DFT results

Calculations on an In atom (neighbours O at 2.13, 2.14, 2.18, 2.23, 2.24 and 2.26 Å; nearest metal Ga at 3.04 Å; 4.94 Å from the defect) at an O vacancy (charge +1; the missing O was bonded to 2 In and 1 Ga; nearest metals Ga at 1.8 Å, In at 2.4 Å, In at 3.0 Å, Zn at 3.1 Å and In at 3.4 Å) in InGaZnO4 (amorphous, low density, 5.53 g/cm³) with HSE06 on r2SCAN geometries (remark: a learned potential made the glass; it may ionize in a larger cell; this form is never the stable one in HSE06) yield a net s spin on the atom (in its PAW sphere) of 0.005 electrons, a net p spin on the atom (in its PAW sphere) of 0.003 electrons and a net d spin on the atom (in its PAW sphere) of 0.001 electrons.
With LAK on r2SCAN geometries, we obtain for an In atom (neighbours O at 2.13, 2.22, 2.24, 2.42 and 2.43 Å; H at 1.88 Å; nearest metal Zn at 3.10 Å; 1.88 Å from the defect) at an O vacancy holding one H (charge 0; as H on metal; the missing O was bonded to 2 In and 2 Zn; nearest metals In at 1.9 Å, Zn at 2.0 Å, Zn at 2.2 Å, In at 2.7 Å and Zn at 3.5 Å) in amorphous mixed oxide of indium, gallium and zinc in the atomic proportions 1:1:2 (remark: a learned potential made the glass; this form is never the stable one in HSE06) a net s spin on the atom (in its PAW sphere) of 0.008 electrons, a net p spin on the atom (in its PAW sphere) of 0.007 electrons and a net d spin on the atom (in its PAW sphere) of 0.002 electrons.